First-principles data

glassy Ga2O3, Ga atom (bonded to 4 O; 3.02 Å from the defect) at an O vacancy (charge +2; the missing O was bonded to 3 Ga; nearest metals Ga at 2.1 Å, Ga at 2.2 Å, Ga at 3.0 Å, Ga at 3.1 Å and Ga at 3.3 Å) / r2SCAN (remark: such values missed their lab check; a learned potential made the glass) / quadrupole coupling C_Q of ⁷¹Ga -18.6 MHz / field-gradient asymmetry η 0.83
a-In–Ga–Zn–O with cation ratio In:Ga:Zn = 3:2:1, Ga atom (bonded to 5 O; 2.96 Å from the defect) at interstitial H (charge -1; as a hydroxyl; nearest metals In at 2.6 Å, In at 2.6 Å, Ga at 2.7 Å, In at 2.7 Å and Ga at 3.0 Å) / r2SCAN (remark: such values missed their lab check; a learned potential made the glass; it may ionize in a larger cell; metals trap two of the electrons, and in HSE06 such forms are almost never as stable as charge +1) / quadrupole coupling C_Q of ⁷¹Ga -16.3 MHz / field-gradient asymmetry η 0.46
amorphous oxide of In and Ga in the atomic ratio 1:5, Ga atom (bonded to 4 O at 1.81 to 1.90 Å), quenched structure 4, no defects / r2SCAN (remark: such values missed their lab check; a learned potential made the glass) / quadrupole coupling C_Q of ⁷¹Ga 16.7 MHz / field-gradient asymmetry η 0.81
amorphous In-Ga-Zn oxide (In:Ga:Zn = 2:3:1), Ga atom (bonded to 4 O at 1.82 to 1.87 Å), defect-free, quenched sample 4 / HSE06 on r2SCAN geometries (remark: such values missed their lab check; a learned potential made the glass) / quadrupole coupling C_Q of ⁷¹Ga 16.6 MHz
amorphous oxide of In and Ga in the atomic ratio 1:1, Ga atom (bonded to 4 O; to 5 O without the defect; 2.17 Å from the defect) at an O vacancy (charge +2; the missing O was bonded to 3 Ga; nearest metals Ga at 2.2 Å, Ga at 2.2 Å, Ga at 2.8 Å, Ga at 2.9 Å and Ga at 3.5 Å) / HSE06 on r2SCAN geometries (remark: such values missed their lab check; a learned potential made the glass) / quadrupole coupling C_Q of ⁷¹Ga -11.2 MHz
amorphous oxide of Ga and Zn in the atomic ratio 5:1, Ga atom (bonded to 4 O at 1.78 to 1.90 Å), quenched structure 5, no defects / r2SCAN (remark: such values missed their lab check; a learned potential made the glass) / quadrupole coupling C_Q of ⁷¹Ga -15.5 MHz / field-gradient asymmetry η 0.42
a-In–Ga–Zn–O with cation ratio In:Ga:Zn = 1:4:1, Ga atom (bonded to 5 O; 3.82 Å from the defect) at an O vacancy holding one H (charge -1; as H on metal; the missing O was bonded to 1 In, 1 Ga and 1 Zn; nearest metals Ga at 1.5 Å, In at 1.8 Å, Zn at 2.3 Å, In at 3.4 Å and Ga at 3.6 Å) / LAK on r2SCAN geometries (remark: such values missed their lab check; a learned potential made the glass; metals trap two of the electrons, and in HSE06 such forms are almost never as stable as charge +1) / quadrupole coupling C_Q of ⁷¹Ga -14.1 MHz
amorphous oxide of Ga and Zn in the atomic ratio 1:1, Ga atom (neighbours O at 1.81, 1.87 and 1.87 Å; H at 1.59 Å; nearest metal Zn at 2.93 Å; 1.59 Å from the defect) at an O vacancy holding one H (charge -1; as H on metal; the missing O was bonded to 2 Ga and 1 Zn; nearest metals Ga at 1.8 Å, Ga at 1.8 Å, Zn at 2.4 Å, Zn at 3.0 Å and Zn at 3.3 Å) / r2SCAN (remark: such values missed their lab check; a learned potential made the glass; metals trap two of the electrons) / quadrupole coupling C_Q of ⁷¹Ga -16.2 MHz / field-gradient asymmetry η 0.35
amorphous oxide of In and Ga in the atomic ratio 2:1, Ga atom (bonded to 4 O; 3.75 Å from the defect) at an O vacancy holding one H (charge +1; as H on metal; the missing O was bonded to 1 In and 2 Ga; nearest metals In at 1.6 Å, Ga at 1.9 Å, Ga at 3.2 Å, In at 3.2 Å and Ga at 3.3 Å) / LAK on r2SCAN geometries (remark: such values missed their lab check; a learned potential made the glass; includes a lasting rearrangement of the glass; the sign means little, as η is near 1) / quadrupole coupling C_Q of ⁷¹Ga 21.4 MHz
amorphous In-Ga oxide (In:Ga = 1:2), Ga atom (bonded to 4 O; 3.33 Å from the defect) at an O vacancy holding two H (charge +2; as one H on metal and a hydroxyl; the missing O was bonded to 2 In and 1 Ga; nearest metals Ga at 1.9 Å, In at 2.3 Å, In at 2.4 Å, In at 3.4 Å and Ga at 3.5 Å) / r2SCAN (remark: such values missed their lab check; a learned potential made the glass; includes a lasting rearrangement of the glass) / quadrupole coupling C_Q of ⁷¹Ga 3.1 MHz / field-gradient asymmetry η 0.77
amorphous oxide of Ga and Zn in the atomic ratio 2:1, Ga atom (bonded to 4 O; 3.89 Å from the defect) at an O vacancy holding two H (charge 0; as two H on metals; the missing O was bonded to 2 Ga and 1 Zn; nearest metals Ga at 1.7 Å, Zn at 1.8 Å, Ga at 2.1 Å, Ga at 3.0 Å and Ga at 3.3 Å) / r2SCAN (remark: such values missed their lab check; a learned potential made the glass) / quadrupole coupling C_Q of ⁷¹Ga 9.3 MHz / field-gradient asymmetry η 0.52
a-In–Ga–Zn–O with cation ratio In:Ga:Zn = 1:3:2, Ga atom (bonded to 4 O; 3.82 Å from the defect) at an O vacancy with one H 3.6 Å away (charge -1; as H on metal; the missing O was bonded to 1 Ga and 3 Zn; the metals nearest to the vacant site are Zn at 1.2 Å, Ga at 1.6 Å, Zn at 2.4 Å, Ga at 3.0 Å and Ga at 3.5 Å) / HSE06 on r2SCAN geometries (remark: such values missed their lab check; a learned potential made the glass; metals trap two of the electrons, and in HSE06 such forms are almost never as stable as charge +1; the sign means little, as η is near 1) / quadrupole coupling C_Q of ⁷¹Ga -15.0 MHz
amorphous In-Ga-Zn oxide (In:Ga:Zn = 2:1:3), Ga atom (bonded to 4 O; 3.21 Å from the defect) at an O vacancy (charge 0; the missing O was bonded to 3 In; nearest metals In at 1.9 Å, In at 2.0 Å, In at 2.6 Å, Ga at 2.7 Å and Ga at 3.2 Å) / LAK on r2SCAN geometries (remark: such values missed their lab check; a learned potential made the glass) / quadrupole coupling C_Q of ⁷¹Ga -22.0 MHz